First-principles data

When chalcopyrite LiInSe2 [I-42d] is calculated with the study of doping limits (r2SCAN, against HSE06's band edges), the p-type doping limit above the VBM is 0.54 eV, the n-type doping limit (E_CBM − E_F) is -0.16 eV and the minimum of the electron and hole doping limits is -0.16 eV.
When B1 Hg2 Pd6 [Fm-3m] is calculated with r2SCAN, the G is 38 GPa and the elastic modulus is 106 GPa.